At the r²SCAN+SOC level, a Re-for-Ta substitution in L12 Rh₃Ta (Pm3̄m) (site fraction 1/8) shows a density of electronic states g(E) within roughly 0.4 eV on either side of the Fermi level of 0.582 states/eV per atom.
According to HSE06 hybrid DFT, a Hf-for-Ba substitution (14-fold site) in SnGa₅Ba₅ (P6̄m2) (site fraction 1/15) has a density of electronic states g(E) within roughly 0.4 eV on either side of the Fermi level of 0.279 states/eV per atom.
According to r²SCAN+rVV10, a neutral vacant Sn site (5-fold site) in Sn₃Mg₄Ba₂Ge (P4̄m2) (30 atoms per supercell) has a density of electronic states g(E) within roughly 0.4 eV on either side of the Fermi level of 0.179 states/eV per atom.
According to r²SCAN+rVV10, P substituting for S (site 4 of 4) in Ta2WVS8 (P-6m2) (1 in 24) has a density of electronic states g(E) within roughly 0.4 eV on either side of the Fermi level of 0.372 states/eV per atom and a maximum site-projected spin moment of 1.016 μB.